Computed values

clean W(110), WOCl4 adsorbed on a full inhibitor layer of butanethiol (bound by BuSH → C4H9* + S* + ½ H2; 2.7 per nm²), surface cell area 1.48 nm², p = 10 Pa
functional: transition-state theory on r²SCAN+rVV10
remark: not checked against measurements; each molecule is taken to wait as the bound ion; the adsorbed precursor is ionized, so this holds only at about one per cell; with estimated vibrations
log10(θ) at adsorption-desorption equilibrium for the intact molecule, 400 °C, reactions ignored: -1.7

clean Cu(111), MoO2Cl2 adsorbed on a full inhibitor layer of ethanol (bound by EtOH → C2H5O* + ½ H2; 4.7 per nm²), surface cell area 1.48 nm², p = 10 Pa
functional: transition-state theory on r²SCAN+rVV10
remark: not checked against measurements; the inhibitors move aside, over an unknown barrier; with estimated vibrations
log10(θ) at adsorption-desorption equilibrium for the intact molecule, 400 °C, reactions ignored: 0.0

methyl-functionalized amorphous SiO2 (model of SiOCH) with 2.8 Si-CH3/nm² and 1.4 OH/nm², bis(cyclopentadienyl)ruthenium adsorbed, surface cell area 1.45 nm², p = 10 Pa
functional: transition-state theory on r²SCAN+rVV10
remark: not checked against measurements; one patch of a glass that a learned potential made; the slab may have a lower form
log10(θ) at adsorption-desorption equilibrium for the intact molecule, 250 °C, reactions ignored: -6.1

clean TiN(100) surface, tetrakis(dimethylamido)hafnium adsorbed on a full inhibitor layer of trimethoxy(propyl)silane (bound by Si(nPr)(OMe)3 → SiC5H13O2* + CH3O*; 1.7 per nm²), less one molecule per cell,, surface cell area 1.78 nm², p = 10 Pa
functional: transition-state theory on rev-vdW-DF2//r²SCAN+rVV10
remark: not checked against measurements; its electronic state is in doubt; with estimated vibrations
log10(θ) at adsorption-desorption equilibrium for the intact molecule, 250 °C, reactions ignored: -7.5

amorphous HfO2 with 6.7 OH/nm², dimethylbis(methylcyclopentadienyl)hafnium adsorbed on a full inhibitor layer of butanethiol (bound by BuSH + OH* → C4H9S* + H2O; 3.3 per nm²), less one molecule per cell,, surface cell area 1.19 nm², p = 10 Pa
functional: transition-state theory on HSE06-D3(BJ)//r²SCAN+rVV10
remark: not checked against measurements; one patch of a glass that a learned potential made; with estimated vibrations
log10(θ) at adsorption-desorption equilibrium for the intact molecule, 250 °C, reactions ignored: -5.8

bare Ru(0001), (1,3-cyclohexadiene)(p-cymene)ruthenium adsorbed, 1.01 nm² cell, gas at 10 Pa
functional: transition-state theory on rev-vdW-DF2//r²SCAN+rVV10
remark: this method missed its lab check on desorption; crowded by its periodic images; the adsorbed molecule has a nearly broken bond
log10(θ) at adsorption-desorption equilibrium for the intact molecule, 250 °C, reactions ignored: 0.0

amorphous Al2O3 with 7.2 OH per nm², MoO2Cl2 adsorbed on a full inhibitor layer of ethanol (bound by EtOH + OH* → C2H5O* + H2O; 5.4 per nm²), less one molecule per cell,, 1.11 nm² cell, gas at 10 Pa
functional: transition-state theory on rev-vdW-DF2//r²SCAN+rVV10
remark: not checked against measurements; one patch of a glass that a learned potential made; the slab has a lower form; with estimated vibrations
log10(θ) at adsorption-desorption equilibrium for the intact molecule, 400 °C, reactions ignored: -8.1

a-Si3N4 surface bearing 4.3 NH2 groups and 4.3 NH groups per nm², bis(tert-butylimido)bis(dimethylamido)molybdenum adsorbed on a full inhibitor layer of acetic acid (bound by AcOH + NH2* → C2H3O2* + NH3; 4.3 per nm²), less one molecule per cell,, surface cell area 1.16 nm², p = 10 Pa
functional: transition-state theory on r²SCAN+rVV10
remark: not checked against measurements; one patch of a glass that a learned potential made; the slab has a lower form; with estimated vibrations
log10(θ) at adsorption-desorption equilibrium for the intact molecule, 250 °C, reactions ignored: -7.2

amorphous MoO3, OH coverage 4.1 nm⁻² (native MoOx model), MoCl5 adsorbed on a full inhibitor layer of butanethiol (bound by BuSH + OH* → C4H9S* + H2O; 4.1 per nm²), less one molecule per cell,, surface cell area 1.46 nm², p = 10 Pa
functional: transition-state theory on rev-vdW-DF2//r²SCAN+rVV10
remark: not checked against measurements; one patch of a glass that a learned potential made; with estimated vibrations
log10(θ) at adsorption-desorption equilibrium for the intact molecule, 400 °C, reactions ignored: -8.4

AlN(0001) with every outermost Al atom capped, 75% by NH2 and 25% by NH3, (2,4-dimethylpentadienyl)(ethylcyclopentadienyl)ruthenium adsorbed, surface cell area 1.00 nm², p = 10 Pa
functional: transition-state theory on rev-vdW-DF2//r²SCAN+rVV10
remark: not checked against measurements; crowded by its periodic images; the polar slab has an unscreened field
log10(θ) at adsorption-desorption equilibrium for the intact molecule, 250 °C, reactions ignored: -8.0

clean Mo(110), tetrakis(dimethylamido)molybdenum adsorbed on a full inhibitor layer of acetylacetone (enol) (bound by Hacac → C5H7O2* + ½ H2; 3.3 per nm²), less one molecule per cell,, surface cell area 1.54 nm², p = 10 Pa
functional: transition-state theory on r²SCAN+rVV10
remark: not checked against measurements; with estimated vibrations
log10(θ) at adsorption-desorption equilibrium for the intact molecule, 250 °C, reactions ignored: -6.7

amorphous TiO2 with 4.1 OH/nm², MoO2Cl2 adsorbed on a full inhibitor layer of aniline (bound by aniline + OH* → C6H6N* + H2O; 2.7 per nm²), surface cell area 1.46 nm², p = 10 Pa
functional: transition-state theory on r²SCAN+rVV10
remark: not checked against measurements; one patch of a glass that a learned potential made; with estimated vibrations
log10(θ) at adsorption-desorption equilibrium for the intact molecule, 400 °C, reactions ignored: -2.5

Cu2O(100) with 5.6 bridging OH/nm² (model of native copper oxide), HfCl4 adsorbed on a full inhibitor layer of ethanol (bound by EtOH + OH* → C2H5O* + H2O; 5.6 per nm²), less one molecule per cell,, surface cell area 1.43 nm², p = 10 Pa
functional: transition-state theory on HSE06-D3(BJ)//r²SCAN+rVV10
remark: not checked against measurements; with estimated vibrations
log10(θ) at adsorption-desorption equilibrium for the intact molecule, 250 °C, reactions ignored: -2.7

native cobalt oxide, modelled as wurtzite CoO(0001) with 5.7 bridging OH/nm², tetrakis(dimethylamido)hafnium adsorbed on a full inhibitor layer of acetic acid (bound by AcOH + OH* → C2H3O2* + H2O; 5.7 per nm²), surface cell area 1.40 nm², p = 10 Pa
functional: transition-state theory on r²SCAN+rVV10
remark: not checked against measurements; with estimated vibrations
log10(θ) at adsorption-desorption equilibrium for the intact molecule, 250 °C, reactions ignored: -10.5